Q: What does DFT-r2SCAN give for Se on P's site at the antiphase boundary on (110) in InP (F-43m) (after sliding sideways from the ideal structure, charge +1)?
A: The net atomic charge of Se from Bader analysis, site nearest the fault plane is -0.64 e, the nearest-neighbour distance of Se at the site closest to the fault plane is 2.334 Å, the Q_Bader(Se), far from the fault is -0.88 e and the distance between Se and its closest neighboring atom, far from the fault is 2.727 Å.

Task: estimate the DFT-r2SCAN result for Se substituting for Ir at an intrinsic stacking fault (ISF) on (111) in Ir (Fm-3m, no. 225).
Answer: net atomic charge of Se from Bader analysis, site nearest the fault plane 0.16 e, nearest-neighbour distance of Se at the site closest to the fault plane 2.533 Å, Q_Bader(Se), far from the fault 0.14 e, distance between Se and its closest neighboring atom, far from the fault 2.745 Å and V_rel (far from the fault) 3.1 Å³

Task: estimate the r²SCAN (VASP) result for Se substituting for Ge at an intrinsic stacking fault (ISF) on (111) in Ge (Fd-3m, no. 227) (defect charge of 0).
Answer: net atomic charge of Se from Bader analysis, site nearest the fault plane -0.5 e, minimum Se–Ge separation for the site nearest the fault plane 2.637 Å, Se off-site displacement (site nearest the fault plane) 0.00 Å, Q_Bader(Se), far from the fault -0.5 e, smallest selenium–germanium separation well away from the fault 2.625 Å and off-center displacement of Se far from the fault 0.00 Å

Q: What does DFT-r2SCAN give for O(Se)–Va(W) in 2H-WSe2 (2H polytype, at the measured lattice, charge -2, atom: Se with 2 W at 2.47 to 2.52 Å, 2.5 Å from the defect) (remark: the ground state's spin is unsure)?
A: The ground-state Bader charge of Se is -0.53 e and the change in Se Bader charge relative to the perfect crystal is 0.02 e.

Task: estimate the DFT-r2SCAN result for Se_Ag at the unstable stacking fault along the 1/6[11-2] slip path on (111) in Ag (Fm-3m, no. 225).
Answer: net atomic charge of Se from Bader analysis, site nearest the fault plane -0.52 e, nearest-neighbour distance of Se at the site closest to the fault plane 2.858 Å, Q_Bader(Se), far from the fault -0.51 e, distance between Se and its closest neighboring atom, far from the fault 2.939 Å and V_rel (far from the fault) 5.2 Å³

Q: What does DFT-r2SCAN give for Se replacing S at the I2 fault, (0001) plane, in CdS (cadmium sulfide) (P63mc, no. 186) (defect charge of 0)?
A: The net atomic charge of Se from Bader analysis, site nearest the fault plane is -0.83 e, the nearest-neighbour distance of Se at the site closest to the fault plane is 2.634 Å, the Q_Bader(Se), far from the fault is -0.84 e, the distance between Se and its closest neighboring atom, far from the fault is 2.633 Å and the V_rel (far from the fault) is 6.4 Å³.

Q: What does DFT-r2SCAN give for Se substituting for Te at an intrinsic stacking fault (ISF) on (111) in CdTe (cadmium telluride) (F-43m, no. 216) (defect charge of 0)?
A: The net atomic charge of Se from Bader analysis, site nearest the fault plane is -0.82 e, the nearest-neighbour distance of Se at the site closest to the fault plane is 2.697 Å, the Q_Bader(Se), far from the fault is -0.82 e, the distance between Se and its closest neighboring atom, far from the fault is 2.696 Å and the V_rel (far from the fault) is -13.9 Å³.

Task: estimate the DFT-r2SCAN result for Se on Mo's site at the coherent twin boundary on (112) in Mo (Im-3m).
Answer: net atomic charge of Se from Bader analysis, site nearest the fault plane -0.90 e, nearest-neighbour distance of Se at the site closest to the fault plane 2.72 Å, Q_Bader(Se), far from the fault -0.89 e, distance between Se and its closest neighboring atom, far from the fault 2.742 Å and V_rel (far from the fault) -0.5 Å³

Q: What does r²SCAN (VASP) give for substitutional Se on the Sb sublattice at an anti-phase boundary on (110) in GaSb (gallium antimonide) (F-43m, no. 216) (defect charge of +1)?
A: The net atomic charge of Se from Bader analysis, site nearest the fault plane is -0.7 e, the minimum Se–Ga separation for the site nearest the fault plane is 2.646 Å, the Se off-site displacement (site nearest the fault plane) is 0.05 Å, the Q_Bader(Se), far from the fault is -0.7 e, the smallest selenium–gallium separation well away from the fault is 2.628 Å and the off-center displacement of Se far from the fault is 0.00 Å.

Q: What does DFT-r2SCAN give for cleavage through a sheet of Se on Al sites in the (111) plane of Al (Fm-3m) (3.63 Se per nm² or 1 per 4 primitive cells of the plane, neutral cell, cut between atomic planes 2.30 Å apart, with Se in the crystal before cleaving)?
A: The net Bader charge of selenium is -1.68 e, the nearest Se–Al separation is 2.456 Å and the out-of-plane expansion at the sheet is 0.27 Å.

Task: estimate the DFT-r2SCAN result for Se substituting for Te at an intrinsic stacking fault (ISF) on (111) in ZnTe (zinc telluride) (F-43m, no. 216) (defect charge of 0).
Answer: net atomic charge of Se from Bader analysis, site nearest the fault plane -0.84 e, nearest-neighbour distance of Se at the site closest to the fault plane 2.509 Å, Q_Bader(Se), far from the fault -0.83 e, distance between Se and its closest neighboring atom, far from the fault 2.506 Å and V_rel (far from the fault) -12.5 Å³

Task: estimate the DFT-r2SCAN result for Se_Ru at the unstable stacking fault along the 1/3[1-100] slip path on (0001) in Ru (P63/mmc, no. 194).
Answer: net atomic charge of Se from Bader analysis, site nearest the fault plane -0.37 e, nearest-neighbour distance of Se at the site closest to the fault plane 2.633 Å, Q_Bader(Se), far from the fault -0.34 e, distance between Se and its closest neighboring atom, far from the fault 2.673 Å and V_rel (far from the fault) 2.5 Å³

Q: What does r²SCAN (VASP) give for Se substituting for Sb at an intrinsic stacking fault (ISF) on (111) in AlSb (aluminum antimonide) (F-43m, no. 216) (defect charge of +1)?
A: The net atomic charge of Se from Bader analysis, site nearest the fault plane is -1.5 e, the minimum Se–Al separation for the site nearest the fault plane is 2.629 Å, the Se off-site displacement (site nearest the fault plane) is 0.01 Å, the Q_Bader(Se), far from the fault is -1.5 e, the smallest selenium–aluminum separation well away from the fault is 2.627 Å and the off-center displacement of Se far from the fault is 0.00 Å.

Task: estimate the r²SCAN (VASP) result for substitutional Se on the As sublattice at an anti-phase boundary on (110) in GaAs (gallium arsenide) (F-43m, no. 216) (after shear displacement parallel to the boundary plane, starting from the ideal structure, defect charge q = +1).
Answer: net atomic charge of Se from Bader analysis, site nearest the fault plane -0.6 e, minimum Se–As separation for the site nearest the fault plane 2.491 Å, Se off-site displacement (site nearest the fault plane) 0.03 Å, Q_Bader(Se), far from the fault -0.7 e, smallest selenium–gallium separation well away from the fault 2.566 Å and off-center displacement of Se far from the fault 0.00 Å

Q: What does DFT-r2SCAN give for Se substituting for O at an IDB*-type inversion domain boundary on (10-10) in ZnO (zinc oxide) (P63mc, no. 186) (defect charge of 0)?
A: The net atomic charge of Se from Bader analysis, site nearest the fault plane is -0.91 e, the nearest-neighbour distance of Se at the site closest to the fault plane is 2.321 Å, the Q_Bader(Se), far from the fault is -0.88 e, the distance between Se and its closest neighboring atom, far from the fault is 2.327 Å and the V_rel (far from the fault) is 15.4 Å³.